Simulation summary

crystal; symmetry; case; theory; remark; result
β-Si3N4; P6_3/m; zirconium on the silicon site, charge-neutral; DFT (r2SCAN); -; "on-site force constant of Zr (softest direction) 26.2 eV/Å²; on-site force constant of Zr (intermediate direction) 32.5 eV/Å²; on-site force constant of Zr (stiffest direction) 39.8 eV/Å²"
transition state for gas-phase oxidative addition of Si2H6 to Mo(CO)5 to give Mo(SiH3)2(CO)5; -; on the singlet potential energy surface; ωB97X-V; -; "Si-Si distance (breaking bond) 2.40 Å; Si-Si Mayer bond order (breaking bond) 0.86; Mo-Si distance (shorter forming bond) 3.18 Å; Mo-Si Mayer bond order (shorter forming bond) 0.16; Mo-Si distance (longer forming bond) 3.22 Å; Mo-Si Mayer bond order (longer forming bond) 0.15"
bare Ru(0001); -; "reaction Hf(NMe2)4 → C8H23HfN4* + H* (by C-H scission; Hf(NMe2)4 = tetrakis(dimethylamido)hafnium) at a full inhibitor layer of isopropanol (bound by iPrOH → C3H7O* + ½ H2; 3.8 per nm²), less one molecule per cell,, 1.57 nm² cell, gas at 10 Pa"; transition-state theory on rev-vdW-DF2//r²SCAN+rVV10; "not checked against measurements; the inhibitors move aside, over an unknown barrier; with estimated vibrations"; "Arrhenius activation energy of the reaction from the adsorbed state (250 °C) 0.11 eV; log10 of the rate constant of the reaction from the adsorbed state in s⁻¹ (250 °C) 12.0; log10 of the reaction probability per collision (250 °C) -7.8"
tetragonal P4mm BaTiO3(001) ferroelectric capacitor with Pt(001) electrodes under short-circuit boundary conditions; -; abrupt interfaces, fcc Pt metal strained to match a single-domain, TiO2-terminated film of 17 cation planes, biaxial film strain -3%; LDA on r²SCAN+rVV10 geometries; "the same calculation in HSE06 missed its lab check; a band edge is near the Fermi level in r2SCAN+rVV10, so carriers may spill into the film"; "electron barrier (interface that the polarization points away from) 0.45 eV; electron barrier (interface that the polarization points toward) -0.14 eV; hole barrier (interface that the polarization points away from) 1.37 eV; hole barrier (interface that the polarization points toward) 1.97 eV"
Cu2O(100) with 5.6×10¹⁴ cm⁻² bridging OH (copper native oxide model); -; "reaction O-H* + MoCl5 → O-MoCl4* + HCl at a full inhibitor layer of aniline (bound by aniline + OH* → C6H6N* + H2O; 4.2 per nm²), less one molecule per cell,, surface cell area 1.43 nm²"; rev-vdW-DF2//r²SCAN+rVV10; "not checked against measurements; an unconfirmed saddle"; "transition-state energy (relative to the separated reactants) -0.22 eV; shift of the transition-state energy by the inhibitor (inhibited less uninhibited surface, each at its best site) 1.27 eV"
free-standing HfO2 slab (parent phase: polar orthorhombic Pca21, orientation: (011), cation layers: 8); -; polar axis along c, under -1.5% biaxial strain, clean surfaces labeled by the as-cut polarization; r²SCAN+rVV10; "this method missed its lab check; the film left that phase as it relaxed, and what it became depends on the search"; change from the bulk in the spacing between cation layers 7 and 8 (counted from the polarization's positive face) -34.7 %
H-Si(111) surface with each top Si atom singly terminated; -; etch step (*Si)GeF3 + H2O(g) → *SiH + GeF3(OH)(g) (H2O breaking the last Ge-Si back bond), cell area 1.15 nm²; rev-vdW-DF2//r²SCAN+rVV10; r2SCAN+rVV10 missed its lab check on barriers; "activation barrier (from the adsorbed state) 2.18 eV; transition-state energy (relative to the separated reactants) 1.90 eV; reverse barrier (from the adsorbed products) 1.53 eV; overall barrier (largest rise from any state to a later one, desorption included) 2.18 eV"
Zn-doped Rh Σ5 (310)[001] symmetric tilt grain boundary (fcc); -; one solute per 0.91 nm² of boundary area; DFT (r2SCAN); only its sign was checked against measurements; "Rice-Wang change in the work of separation per solute atom (negative if embrittling) (solute left where the cleavage finds it) -0.18 eV; change in the work of separation per area (solute left where the cleavage finds it) -0.03 J/m²"